Pd3Ge2O5 (space group Cm) / DFT-r2SCAN (remark: the magnetic order is undecided) / magnetic moment 0.1 μB/atom
NaVWI6 (space group P42/m) / DFT-HSE06 / magnetic moment 0.0 μB/atom
TiAg2 (space group P6/mmm) / optB86b-vdW / magnetic moment 0.0 μB/atom
RbZnSb (space group P4/nmm) / r2SCAN+rVV10 / magnetic moment 0.0 μB/atom
Ba3YWAs5 (space group P-62m) / DFT-r2SCAN / magnetic moment 0.0 μB/atom
perovskite NdCrO3 / r2SCAN+U (remark: 4f moments left out) / magnetic moment 0.0 μB/atom
LaHfSbO6 (space group P21/c) / r2SCAN+rVV10 / magnetic moment 0.0 μB/atom
MgZn3O4 (space group Cm) / DFT-r2SCAN / magnetic moment 0.0 μB/atom
Ti10In9Ge10 (space group P21) / DFT-r2SCAN / magnetic moment 0.0 μB/atom
Sr2HfZn (space group P4/mmm) / DFT-r2SCAN / magnetic moment 0.0 μB/atom
LaAg3SnO5 (space group P-1) / r2SCAN+rVV10 / magnetic moment 0.0 μB/atom
Co3Sn2 (space group Pnma) / DFT-r2SCAN (remark: the magnetic order is undecided) / magnetic moment 0.8 μB/atom
Mn8Al4B8PoO24S (space group P-42m) / r2SCAN+U / magnetic moment 0.0 μB/atom
Y4CoPd11 (space group I4/mmm) / DFT-r2SCAN (remark: the magnetic order is undecided) / magnetic moment 0.1 μB/atom
Ti2GeO2 (space group P63/m) / DFT-r2SCAN (remark: the magnetic order is undecided) / magnetic moment 0.1 μB/atom
CuIn3Te5 (space group Cc) / r2SCAN+rVV10 / magnetic moment 0.0 μB/atom